DFT results

crystal & symmetry & case & theory & remark & result \\
\hline
polar orthorhombic (Pca21) HfO2 with Mg on 6.25% of the cation sites and Nb on 12.5% of the cation sites & - & stress-free, one quasi-random Hf26Nb4Mg2O64 cell, single domain, axis 1 the long one and 3 along the polarization as counted from fluorite & DFT (PBEsol) & not checked against measurements & C44 83 GPa; C55 82 GPa; C66 121 GPa \\
bilayer of ZrSSe (S-Zr-Se from the bottom) in AbC BaC stacking & - & site letters run upward through the stack, cations lowercase and anions uppercase & rev-vdW-DF2 & not checked against measurements; sensitive to the choice of valence shells & total energy relative to the AbC AcB stacking -3.73 meV per unit cell; interlayer distance between facing atomic planes 3.036 Å \\
amorphous In-Zn oxide (In:Zn = 1:1) & - & defect-free & DFT (r2SCAN) & such values missed their lab check; a learned potential made the glass & ¹⁷O NMR quadrupolar coupling C_Q (mean absolute value, averaged over 7 melt-quench models) 2.65 MHz; mean absolute C_Q(¹⁷O), min. of 7 quenched samples 2.51 MHz; mean ¹⁷O QCC magnitude (C_Q, highest of 7 quenched configurations) 2.89 MHz; 1σ spread of the average magnitude of the ¹⁷O nuclear quadrupole coupling constant (C_Q) over 7 quenched structures 0.13 MHz; average absolute ⁶⁷Zn quadrupole coupling constant C_Q over 7 quenched models 21.2 MHz; mean size of the quadrupole coupling C_Q of ⁶⁷Zn, lowest of 7 quenched samples 18.9 MHz \\
amorphous multicomponent oxide with In, Ga and Zn cations in a mole ratio of 2:2:1 & - & O atom (of a hydroxyl; neighbours Zn at 2.08 Å (which has 4 O), Zn at 2.08 Å (5 O), In at 2.18 Å (5 O); H at 0.988 Å; 0.99 Å from the defect) at interstitial H (charge +1; as a hydroxyl; nearest metals Zn at 2.5 Å, Zn at 2.6 Å, Ga at 2.7 Å, In at 2.7 Å and In at 2.9 Å) & r2SCAN with a full core hole & such values missed their lab check; a learned potential made the glass & E$_{onset}$(with defect) − E$_{onset}$(without defect) for the same atom's O K-edge absorption 2.50 eV; E$_{centroid}$(with defect) − E$_{centroid}$(without defect) for the same atom's O K-edge absorption 0.95 eV \\
cristobalite (α) SiO$_{2}$(101) holding 4.9 OCH$_{3}$ per nm² & - & one impact of a neutral 25 eV Ar atom, 0° incidence, aim 0.1 Å from the highest Si atom, line of flight 1.24 Å from H at +1.9 Å and 1.33 Å from C at +0.8 Å relative to the top, T$_{slab}$ = 0 K & r2SCAN molecular dynamics & the total energy wasn't well conserved; one trajectory, not a mean & highest single-atom silicon recoil energy in the target 1.95 eV; highest single-atom oxygen recoil energy in the target 6.69 eV; highest single-atom carbon recoil energy in the target 3.13 eV; highest single-atom hydrogen recoil energy in the target 1.09 eV \\
the aqueous cleavage of the Si-O bond of Si(OH)2F-OSi(OH)3 (a cluster model of SiO2) by H2F3⁻ & - & 3 further explicit waters, etchant at 1 mol/L, an alternative to the lowest path found, associative path & PBE0-D3(BJ)/SMD//B3LYP-D4 & this method missed its lab check & Gibbs free energy barrier at 25 °C (largest rise from the reactants or any preceding minimum) 41.0 kJ/mol \\
Pt & Fm$\bar{3}$m & iodine diffusing interstitially, the diffusing iodine pushes a host platinum atom off its site and takes its place along the way & RPBE + harmonic transition-state theory on rescaled r2SCAN geometries and vibrations & not checked against measurements; run without spin, though r2SCAN would give the crystal moments; the small cell strains the interstitial, raising its energy; the small cell strains the saddle, raising its energy; one saddle of the network is mostly a move of host atoms, with an assumed prefactor; most of the impurity would be trapped at vacancies, so a measured diffusivity would be lower & log₁₀ D (D in m²/s) at 100 °C -13.1; log₁₀ D (D in m²/s) at 400 °C -10.0; log₁₀ D (D in m²/s) at 800 °C -8.6; diffusion activation energy Q (from the slope of the Arrhenius plot at 400 °C) 0.50 eV; log10 of the diffusion pre-exponential factor D$_{0}$ (m²/s) at 400 °C -6.2 \\
theta-Al$_{2}$O$_{3}$ & - & point defect F$_\text{O}$, 3-coordinate O site, mean O–Al bond length 1.79 Å, spin-only moments 0 μB (charge +1) and 1 μB (charge 0), charge +1 in a higher-lying local minimum & HISS & one charge is never the lowest (negative U); such barriers missed their lab check, and real ones can be far lower & hole capture barrier E$_{b}$ (classical, CCD, initial charge state q = 0) 2.04 eV \\
zinc-blende GaAs & F-43m & S on As's site next to interstitial H, in its lowest form at each charge & hybrid DFT (HSE06) & the pair may not be bound & Ω$_{rel}$ for q = +2 with E$_{F}$ at the valence-band maximum 12.5 Å3; ΔV$_{rel}$ (q = +2, E$_{F}$ = E$_{C}$) 50.3 Å3; min. slope of formation energy vs. (001) biaxial tensile strain across orientational variants of the defect, q = +2, E$_{F}$ = VBM -69 meV/%; maximum dE_f/dε over defect orientations for biaxial tensile strain in the (001) plane, q = +2, E$_{F}$ at the VBM -62 meV/%; strain derivative of the defect formation energy for uniaxial stress along [110] (tensile strain positive), charge state +2, E$_{F}$ at the VBM, minimum over defect orientations -47 meV/%; maximum strain derivative of the defect formation energy over orientations, uniaxial tension along [110], charge state +2, Fermi level at the VBM -15 meV/% \\
one F atom on freestanding h-BN monolayer with a 6-atom vacancy cluster (one hexagon) & - & - & rev-vdW-DF2 on r2SCAN+rVV10 geometries & r2SCAN+rVV10 missed the one such barrier measured; the top is no saddle, but the path's highest minimum; partly strain, at r2SCAN+rVV10's lattice constant & energy at the translocation transition state referenced to the gas-phase atom -5.77 eV; energy of the penetration transition state referenced to ½ F$_{2}$ -4.60 eV; penetration TS energy referenced to an adatom on the defect-free sheet -3.69 eV \\
freestanding (010)-oriented ZrO$_{2}$ thin film 6 cation layers thick, cut from the ferroelectric orthorhombic Pca2_1 phase & - & polar axis c, 2×1 cell, bare, doped with 2 N for O and 1 O vacancy per 54 Å² cell, dopants in the outermost cation layer & r2SCAN on r2SCAN+rVV10 geometries & not checked against measurements & solution energy with NH$_{3}$ consumed and H$_{2}$O released 2.578 eV per N; change in the vacuum level difference across the slab relative to the undoped slab (surface closer to the dopants minus surface farther away) -1.06 eV \\
clean Al(110) + 8.9 O/nm² & - & recoil ejection of O from the surface, 0.90 nm² slab at 0 K, outermost O launched along the outward normal, 2 bonds to substrate Al & r2SCAN molecular dynamics & this method missed its lab check on differences between elements' cohesive energies & threshold recoil energy E$_{th}$ 10.7 eV; ratio of the recoil energy threshold to the removal energy with atoms held fixed 1.24 \\